Relaxed structures from a DFT study of N on P's site at the In core of the 30° Shockley partial in InP (F-43m)

They can include metastable forms and reference structures, such as a clean host or a free molecule. Learned potentials proposed many of the starting structures, and made any amorphous part.

The defect in the dipole's cell (In288NP287, charge -2), relaxed in r2SCAN:
576
Lattice="22.3452 -20.4671 0.9988 21.172 20.4671 -0.9253 0 0 16.707" pbc="T T T"
P 13.003 9.802 -0.414
In 29.919 10.65 -0.333
In 15.423 10.665 -0.291
P 15.447 13.238 -0.276
P 17.892 6.393 -0.235
P 25.146 6.376 -0.193
In 20.311 7.229 -0.193
In 27.553 7.225 -0.25
P 20.288 9.786 -0.205
P 27.52 9.778 -0.248
In 22.703 10.635 -0.196
P 22.71 13.19 -0.153
In 17.885 14.048 -0.174
In 25.121 14.05 -0.184
In 25.219 3.821 -0.134
P 17.963 16.604 -0.073
P 25.153 16.602 -0.095
In 20.385 17.475 -0.048
In 28 -2.978 0.234
In 13.512 -3.004 0.263
P 30.526 -7.228 0.39
P 32.97 -3.746 0.376
In 11.182 -6.526 0.487
In 32.944 -6.32 0.488
P 11.193 -4.018 0.499
P 8.747 -7.281 0.636
In 6.38 -2.971 0.773
In 35.401 -2.915 0.865
P 6.452 -0.42 0.984
In 4.106 0.448 1.028
P 35.585 -0.375 1.15
P 42.879 -0.43 1.097
In 40.475 0.429 1.131
P 4.405 2.998 1.26
In 6.869 3.806 1.337
P 6.921 6.378 1.429
In 35.925 3.836 1.469
P 35.973 6.397 1.546
In 9.359 7.199 1.603
P 11.88 2.914 1.704
P 33.513 3.11 1.691
In 31.153 7.274 1.7
P 31.137 9.819 1.736
In 11.791 10.672 1.66
P 9.905 -0.627 1.757
In 14.284 3.817 1.826
P 14.239 6.385 1.751
P 28.766 6.382 1.831
In 16.658 7.24 1.839
P 16.645 9.806 1.81
In 26.318 10.633 1.848
P 19.184 2.982 1.942
In 28.83 3.823 1.889
P 21.527 6.38 1.902
In 23.939 7.226 1.897
P 23.908 9.782 1.889
In 19.07 10.638 1.879
P 19.089 13.197 1.918
P 26.313 13.185 1.891
In 21.508 14.052 1.94
P 31.249 -0.465 1.992
P 26.431 2.968 1.957
In 21.595 3.824 1.964
P 21.565 16.609 2.036
In 23.982 17.477 2.013
P 16.96 -0.427 2.13
P 24.187 -0.441 2.103
In 12.197 0.372 2.074
In 19.349 0.429 2.105
In 26.588 0.414 2.068
In 21.916 -16.625 2.25
P 19.502 -17.485 2.285
P 21.997 -14.065 2.336
In 24.416 -13.215 2.345
P 19.584 -7.241 2.348
In 21.994 -6.393 2.332
P 21.93 -3.837 2.252
In 17.093 -2.98 2.274
In 24.342 -2.993 2.264
In 33.502 0.637 2.306
In 17.195 -13.205 2.389
P 24.441 -10.653 2.371
P 17.201 -10.65 2.42
In 19.608 -9.797 2.37
In 26.864 -9.811 2.419
P 26.853 -7.25 2.383
In 14.753 -6.399 2.429
P 14.705 -3.848 2.365
P 29.228 -3.843 2.357
In 31.648 -2.96 2.401
In 29.275 -6.4 2.459
In 9.962 -3.051 2.528
P 31.724 -10.686 2.555
In 12.381 -9.824 2.563
P 12.366 -7.283 2.597
P 34.159 -7.217 2.601
In 7.546 -6.424 2.738
In 36.591 -6.391 2.823
P 7.563 -3.885 2.817
P 36.648 -3.832 2.925
In 39.097 -3.01 3.018
In 7.896 0.381 3.013
P 2.932 -0.43 3.11
P 39.338 -0.461 3.227
In 0.546 0.434 3.15
In 36.951 0.378 3.268
P 8.12 2.937 3.425
P 37.086 2.952 3.55
In 10.582 3.724 3.735
P 10.581 6.317 3.714
In 34.783 7.249 3.654
In 32.38 3.98 3.806
P 32.35 6.506 3.798
In 12.995 7.214 3.824
P 13.004 9.793 3.768
In 29.935 10.654 3.84
P 17.884 6.392 3.943
In 27.562 7.237 3.923
P 27.53 9.79 3.926
In 15.427 10.644 3.898
P 15.451 13.209 3.926
P 15.532 2.976 3.95
P 30.035 2.964 3.969
In 17.947 3.829 4.014
In 25.22 3.821 4.039
P 25.156 6.378 3.982
In 20.305 7.228 3.984
P 20.285 9.787 3.969
In 22.701 10.639 3.979
P 22.713 13.198 4.02
In 17.88 14.045 4.011
In 25.127 14.057 3.991
In 30.122 0.387 4.121
P 22.818 2.971 4.06
P 17.94 16.603 4.113
P 25.18 16.614 4.079
In 20.364 17.468 4.135
P 27.735 -0.454 4.201
P 20.584 -0.432 4.19
In 15.696 0.422 4.189
In 22.978 0.418 4.182
P 23.112 -17.475 4.336
In 25.544 -16.62 4.349
In 20.714 -2.986 4.333
P 13.295 -0.442 4.254
In 18.304 -16.633 4.387
P 25.623 -14.058 4.437
In 20.793 -13.213 4.43
P 23.207 -7.244 4.429
In 18.374 -6.392 4.437
P 18.315 -3.839 4.36
P 25.564 -3.848 4.374
In 13.481 -2.989 4.443
In 27.982 -2.997 4.42
P 18.385 -14.071 4.468
In 28.056 -13.22 4.507
P 20.811 -10.652 4.458
P 28.088 -10.652 4.518
In 16 -9.8 4.518
In 23.226 -9.803 4.456
P 15.975 -7.25 4.505
In 25.626 -6.404 4.46
P 13.606 -10.674 4.618
In 30.517 -9.802 4.625
P 30.53 -7.226 4.566
P 32.986 -3.731 4.551
In 11.138 -6.384 4.671
In 32.95 -6.315 4.662
P 11.086 -3.822 4.684
P 8.745 -7.267 4.812
In 6.428 -2.993 4.943
In 35.45 -2.964 5.028
P 6.618 -0.434 5.1
In 33.597 0.64 5.111
In 4.213 0.428 5.18
P 42.864 -0.439 5.3
P 35.852 -0.465 5.449
In 40.476 0.429 5.362
P 4.422 2.988 5.429
In 6.877 3.809 5.498
P 6.925 6.38 5.599
In 35.949 3.878 5.668
P 35.982 6.426 5.736
In 9.363 7.198 5.779
In 11.79 10.676 5.837
P 11.848 2.902 5.886
P 33.563 3.086 5.861
P 14.231 6.37 5.935
In 31.151 7.288 5.911
P 31.137 9.829 5.923
In 14.267 3.796 6.013
In 28.818 3.832 6.036
P 28.763 6.389 6.007
In 16.651 7.231 6.022
P 16.643 9.798 6.001
In 26.318 10.628 6.024
P 19.19 2.982 6.116
P 26.423 2.969 6.134
In 21.601 3.822 6.14
P 21.529 6.379 6.076
In 23.941 7.224 6.069
P 23.907 9.779 6.062
In 19.069 10.633 6.056
P 19.092 13.192 6.096
P 26.309 13.18 6.069
In 21.509 14.051 6.116
P 31.478 -0.381 6.193
P 21.569 16.609 6.206
In 23.985 17.481 6.181
P 16.977 -0.432 6.261
P 24.159 -0.444 6.297
In 12.018 0.358 6.348
In 19.364 0.428 6.257
In 26.549 0.415 6.279
In 21.912 -16.621 6.433
P 21.927 -3.837 6.436
In 17.093 -2.984 6.437
In 24.339 -2.995 6.448
P 19.497 -17.481 6.471
P 21.996 -14.06 6.514
In 24.415 -13.205 6.524
P 24.445 -10.644 6.547
P 19.583 -7.238 6.531
In 21.992 -6.393 6.514
P 14.707 -3.856 6.518
P 29.259 -3.816 6.53
In 17.208 -13.195 6.571
P 17.205 -10.642 6.604
In 19.611 -9.793 6.552
In 26.869 -9.802 6.598
P 26.866 -7.238 6.559
In 14.757 -6.406 6.594
In 29.29 -6.38 6.634
In 31.681 -2.907 6.579
P 31.726 -10.687 6.732
In 12.387 -9.838 6.709
P 12.37 -7.295 6.711
P 34.157 -7.214 6.78
In 7.543 -6.436 6.922
In 9.942 -3.054 6.867
In 36.591 -6.399 7.019
P 7.545 -3.897 7.021
P 36.641 -3.842 7.134
In 39.082 -2.999 7.211
P 2.956 -0.424 7.248
In 0.566 0.434 7.316
In 7.708 0.407 7.278
P 39.308 -0.449 7.459
P 9.987 -0.613 7.594
In 36.925 0.437 7.6
P 8.086 2.951 7.604
P 37.091 2.993 7.759
In 34.775 7.252 7.846
In 10.564 3.718 7.921
P 10.574 6.315 7.896
P 13.002 9.801 7.948
In 32.375 3.88 7.963
P 32.364 6.434 7.972
In 12.99 7.219 8.001
In 29.921 10.645 8.025
P 15.548 2.973 8.125
P 30.002 3 8.137
P 17.892 6.393 8.12
In 27.556 7.222 8.105
P 20.287 9.786 8.146
P 27.521 9.776 8.105
In 15.425 10.656 8.085
P 15.451 13.226 8.127
In 30.196 0.457 8.232
P 22.818 2.97 8.241
In 17.955 3.834 8.187
In 25.224 3.82 8.222
P 25.149 6.375 8.161
In 20.311 7.229 8.158
In 22.703 10.635 8.154
P 22.709 13.191 8.196
In 17.886 14.045 8.188
In 25.12 14.05 8.167
P 17.96 16.601 8.283
P 25.153 16.603 8.255
In 20.383 17.473 8.312
P 13.453 -0.46 8.374
P 20.557 -0.429 8.376
P 27.803 -0.434 8.353
In 15.8 0.422 8.35
In 22.958 0.416 8.376
P 23.118 -17.474 8.512
In 25.551 -16.619 8.517
P 18.299 -3.834 8.539
P 25.583 -3.836 8.55
In 20.701 -2.983 8.511
In 18.319 -16.624 8.582
P 25.626 -14.057 8.609
In 20.799 -13.208 8.611
P 20.819 -10.648 8.637
In 23.233 -9.797 8.635
P 23.218 -7.239 8.607
In 18.363 -6.389 8.617
In 25.637 -6.394 8.636
In 13.512 -3.005 8.615
In 28.004 -2.98 8.592
P 18.391 -14.064 8.652
In 28.061 -13.225 8.682
P 28.09 -10.654 8.695
In 15.989 -9.801 8.699
P 15.961 -7.247 8.686
P 30.53 -7.222 8.744
P 32.973 -3.73 8.736
P 13.587 -10.66 8.802
In 30.517 -9.798 8.8
In 11.182 -6.527 8.838
In 32.948 -6.31 8.839
P 11.192 -4.019 8.85
P 8.748 -7.285 8.99
In 6.38 -2.97 9.123
In 35.42 -2.934 9.217
P 6.45 -0.419 9.334
In 4.104 0.451 9.377
P 42.895 -0.434 9.487
In 40.496 0.424 9.556
P 4.406 3.001 9.611
P 35.682 -0.42 9.673
In 6.869 3.811 9.688
P 6.924 6.384 9.783
In 35.937 3.839 9.895
P 35.977 6.398 9.921
In 9.362 7.21 9.958
In 11.795 10.695 10.017
P 9.903 -0.628 10.112
P 11.88 2.914 10.057
P 33.526 3.096 10.062
P 14.24 6.384 10.107
In 31.159 7.266 10.071
P 31.139 9.812 10.095
In 14.284 3.816 10.18
P 28.767 6.383 10.189
In 16.66 7.234 10.197
In 23.938 7.227 10.248
P 16.651 9.798 10.177
P 23.908 9.782 10.24
In 19.075 10.634 10.234
In 26.318 10.633 10.199
P 26.313 13.184 10.241
P 19.185 2.981 10.295
P 26.435 2.968 10.316
In 21.595 3.824 10.316
In 28.833 3.825 10.253
P 21.527 6.38 10.254
P 19.097 13.192 10.274
In 21.514 14.047 10.294
P 31.291 -0.435 10.365
In 12.194 0.372 10.426
In 26.606 0.416 10.443
P 21.573 16.603 10.388
In 23.988 17.475 10.366
P 16.958 -0.428 10.483
P 24.2 -0.437 10.465
In 19.348 0.428 10.457
In 21.921 -16.623 10.615
P 21.932 -3.834 10.606
In 17.091 -2.981 10.627
In 24.345 -2.99 10.62
P 19.506 -17.486 10.66
P 22 -14.063 10.693
In 24.42 -13.21 10.702
P 24.447 -10.648 10.726
In 19.609 -9.796 10.727
P 19.585 -7.24 10.703
P 26.864 -7.241 10.737
In 21.995 -6.39 10.687
P 14.704 -3.849 10.718
P 29.25 -3.826 10.714
In 33.562 0.623 10.656
In 17.199 -13.204 10.754
P 17.203 -10.649 10.778
In 26.87 -9.802 10.774
In 14.752 -6.4 10.781
In 29.287 -6.384 10.815
In 31.674 -2.933 10.778
P 31.73 -10.673 10.909
In 12.381 -9.826 10.91
P 12.365 -7.285 10.947
In 9.962 -3.053 10.879
P 34.166 -7.188 10.959
In 7.545 -6.424 11.088
In 36.588 -6.336 11.211
P 7.562 -3.885 11.167
P 36.637 -3.76 11.338
In 39.105 -3.01 11.377
In 7.896 0.386 11.36
P 2.955 -0.433 11.47
In 0.575 0.436 11.519
P 39.292 -0.461 11.642
P 8.122 2.94 11.775
In 36.869 0.299 11.91
P 37.073 2.905 11.974
In 34.774 7.265 12.011
In 10.584 3.728 12.088
P 10.583 6.322 12.067
P 13.006 9.802 12.12
In 32.401 3.94 12.195
P 32.357 6.474 12.163
In 12.997 7.221 12.176
In 29.932 10.657 12.192
P 15.531 2.974 12.303
P 30.041 2.969 12.333
P 17.888 6.386 12.298
P 25.153 6.38 12.334
In 20.307 7.226 12.337
In 27.558 7.239 12.277
P 20.29 9.784 12.324
P 27.528 9.792 12.279
In 22.705 10.637 12.333
In 15.427 10.656 12.254
P 15.457 13.225 12.286
In 25.131 14.056 12.344
P 22.816 2.972 12.413
In 17.948 3.824 12.367
In 25.218 3.824 12.393
P 22.718 13.194 12.375
In 17.891 14.044 12.366
P 25.185 16.612 12.432
P 20.582 -0.432 12.542
In 15.693 0.421 12.542
In 22.976 0.419 12.534
In 30.189 0.398 12.518
P 17.955 16.596 12.467
In 20.378 17.46 12.488
P 13.292 -0.443 12.607
P 27.786 -0.441 12.569
P 23.126 -17.472 12.695
In 25.555 -16.612 12.704
P 18.314 -3.838 12.714
P 25.573 -3.841 12.727
In 20.713 -2.985 12.686
In 18.294 -16.659 12.767
P 18.38 -14.089 12.83
P 25.633 -14.049 12.792
In 20.788 -13.22 12.786
P 20.811 -10.656 12.813
In 23.226 -9.802 12.809
P 23.212 -7.242 12.783
In 18.374 -6.391 12.791
In 25.631 -6.398 12.813
In 13.479 -2.99 12.795
In 27.993 -2.988 12.773
In 28.065 -13.206 12.861
P 28.104 -10.635 12.872
In 15.999 -9.798 12.873
P 15.974 -7.248 12.858
P 30.564 -7.186 12.919
P 33.064 -3.63 12.914
P 13.601 -10.662 12.972
In 30.534 -9.771 12.978
In 11.137 -6.383 13.021
In 32.987 -6.236 13.015
P 11.085 -3.822 13.036
P 8.743 -7.264 13.164
In 6.432 -2.993 13.296
In 35.518 -2.634 13.423
P 6.635 -0.435 13.454
In 4.234 0.431 13.535
In 33.822 0.53 13.464
P 42.887 -0.448 13.659
In 40.504 0.412 13.724
N 35.826 -0.438 13.753
P 4.431 2.991 13.782
In 6.885 3.814 13.851
In 35.943 3.931 14.043
P 6.931 6.386 13.951
P 35.976 6.462 14.094
In 9.367 7.208 14.131
P 11.848 2.901 14.239
P 33.602 3.008 14.228
In 11.796 10.693 14.185
P 14.232 6.37 14.285
In 31.147 7.29 14.259
P 16.648 9.794 14.347
P 31.134 9.83 14.273
In 14.267 3.795 14.365
In 28.813 3.835 14.394
P 21.529 6.379 14.431
P 28.759 6.392 14.36
In 16.653 7.228 14.373
In 23.94 7.225 14.423
P 23.908 9.78 14.418
In 19.074 10.63 14.41
In 26.317 10.63 14.378
P 19.1 13.188 14.45
P 26.31 13.18 14.424
P 19.189 2.981 14.47
P 26.419 2.97 14.486
In 21.599 3.823 14.493
In 21.517 14.047 14.471
In 23.993 17.479 14.534
P 16.975 -0.432 14.613
P 24.161 -0.443 14.645
P 31.592 -0.363 14.569
In 19.361 0.427 14.609
In 26.551 0.416 14.625
P 21.578 16.603 14.562
In 12.02 0.357 14.704
P 19.517 -17.496 14.831
In 21.922 -16.618 14.789
P 21.928 -3.836 14.789
In 17.092 -2.984 14.79
In 24.339 -2.994 14.799
P 21.999 -14.059 14.868
In 17.211 -13.189 14.927
In 24.417 -13.202 14.877
P 24.448 -10.641 14.9
In 19.612 -9.792 14.905
In 26.873 -9.797 14.95
P 19.584 -7.237 14.884
P 26.873 -7.233 14.911
In 14.756 -6.403 14.947
In 21.993 -6.392 14.866
P 14.706 -3.854 14.871
P 29.268 -3.809 14.883
In 31.686 -2.896 14.928
P 17.205 -10.637 14.957
In 29.298 -6.373 14.985
P 31.732 -10.674 15.083
In 12.381 -9.828 15.062
P 12.367 -7.287 15.064
P 34.161 -7.19 15.126
In 9.943 -3.056 15.222
In 7.543 -6.434 15.275
In 36.576 -6.324 15.338
P 7.545 -3.896 15.376
P 36.637 -3.743 15.464
In 39.105 -2.987 15.559
P 2.976 -0.427 15.598
In 36.748 0.319 15.629
In 7.713 0.407 15.637
In 0.592 0.434 15.663
P 39.212 -0.435 15.753
P 9.991 -0.615 15.952
P 8.088 2.952 15.959
P 37.069 2.9 16.062
P 10.576 6.316 16.246
In 34.76 7.276 16.201
In 10.566 3.718 16.274
In 32.379 3.87 16.291
P 32.359 6.429 16.312
In 12.991 7.219 16.351
P 15.548 2.974 16.478
P 30.003 2.994 16.484
In 17.955 3.834 16.541
In 30.207 0.448 16.561
P 22.815 2.97 16.594
P 13.455 -0.459 16.728
P 20.553 -0.43 16.727
P 27.805 -0.433 16.692
In 15.802 0.423 16.704
In 22.952 0.416 16.721
P 23.13 -17.475 16.864
In 18.285 -16.657 16.916
In 25.559 -16.619 16.871
P 18.299 -3.833 16.892
P 25.58 -3.838 16.9
In 20.701 -2.983 16.864
P 18.38 -14.087 17
P 25.629 -14.057 16.961
In 20.787 -13.22 16.962
In 28.062 -13.226 17.035
P 20.814 -10.657 16.988
P 28.09 -10.656 17.047
In 23.228 -9.802 16.987
P 15.961 -7.243 17.038
P 23.216 -7.242 16.958
In 18.363 -6.388 16.969
In 25.635 -6.396 16.987
In 15.988 -9.796 17.052
P 13.581 -10.642 17.155
In 30.517 -9.802 17.154
